Simulation summary

SnGeSeTe [Pm, no. 6] | HSE06@PBE | calculated band gap: 0.6 eV
NbSiAs [P4/nmm, no. 129] | BLYP | DOS within ~0.2 eV of EF: 0.239 states/eV per atom
Ti2LaKO6 [P4/mmm, no. 123], (001) plane strained biaxially by -2.4% | PET-OMat-S (machine-learned potential) | V/N: 12 Å³/atom
Al2Mg3N4 [C2/c, no. 15], (100) plane strained biaxially by +3% | GLLB-SC | harmonic mean of the directional hole effective masses: 0.772 m_0
Ni4N [Pm-3m] | PET-OMat-S (machine-learned potential) | lowest q = 0 optical phonon frequency ν_opt (minus sign if imaginary): 116.2 cm⁻¹
Nb2TaB2 [P4/mbm, no. 127], (001) plane strained biaxially by +1.5% | WC | DOS within ~0.2 eV of EF: 0.294 states/eV per atom
CuAu-ordered GaP0.5As0.5, (001) plane strained biaxially by -3% | r2SCAN | strain energy per atom: 17.90 meV per atom | average of the two in-plane principal stresses (tension taken as positive): -4.571 GPa
ordered Ga0.125Al0.875P [R3m, no. 160], (11-20) plane strained biaxially by -1% | PBEsol | calculated lowest direct bandgap: 2.073 eV
CrCoCl6, two-dimensional crystal, constrained to the TiCrCl6 lattice | PBE | electron affinity: 5.3 eV
ordered Ge0.5Si0.5O2 [P21/c, no. 14], (010) plane strained biaxially by -1.2% | rigid-ion Morse (force field) | V/N: 9 Å³/atom
Cr2PBr2I [Pmm2], spins ferromagnetic | LDA | magnetization M: 1.0 μ_B/atom
OsNbO4 [Cmmm, no. 65], uniaxially strained by +1% along [100] | r2SCAN | calculated band gap: 0.0 eV
γ-CuTi [P4/nmm, no. 129] | PBEsol | electronic density of states at the Fermi level N(EF): 0.619 states/eV per atom | average electron speed at the Fermi level: 3.908 10⁵ m/s
Ni2Co3Si10 [C2/m, no. 12], +1.5% shear, axes [010] and [001] | LDA | DOS within ~0.4 eV of EF: 0.208 states/eV per atom | strain energy per atom: 0.640 meV per atom | shear stress component: 1.105 GPa
Sc3GaO6 [R3, no. 146], (0001) plane strained biaxially by +1% | HSE06 | calculated band gap: 6.0 eV
SnCa [Cmcm, no. 63] | PBEsol (remark: doubtful) | average electron speed at the Fermi level: 3.862 10⁵ m/s
Mo2W3Ta [Amm2, no. 38], +4.5% shear, axes [100] and [001] | EAM (force field) | strain energy per atom: 13.19 meV per atom | shear stress component: 5.858 GPa
AlGa2PAs2 [P3m1, no. 156], (0001) plane strained biaxially by +0.5% | PBEsol | calculated band gap: 0.7 eV
ZrGeSi2O8 [C2/m, no. 12], under 2 GPa pressure | PBEsol | V/N: 9 Å³/atom
HfGeO4 [Pc, no. 7] | LDA (remark: doubtful) | harmonic mean of the directional hole effective masses: 3.276 m_0
MoTiN2F4 [Amm2, no. 38] | PW91 (remark: doubtful: it includes the strain energy of another functional's geometry) | formation energy from the elements: -2.1 eV atom⁻¹
TaS2, two-dimensional crystal | LDA | DOS within ~0.2 eV of EF: 0.493 states/eV per atom
Zr3TaC4 [P-6m2, no. 187] | revPBE (remark: doubtful: it includes the strain energy of another functional's geometry) | formation energy from the elements: -0.6 eV atom⁻¹
Zn3PAs [Cmme, no. 67], under 8 GPa pressure | optB88-vdW | DOS within ~0.2 eV of EF: 0.163 states/eV per atom